Ca4Hf4O11 (Pm), at 300 K
functional: r²SCAN
lattice thermal conductivity (a): 3.7 W/(m K)
lattice thermal conductivity (b): 3.1 W/(m K)
lattice thermal conductivity (c): 3.6 W/(m K)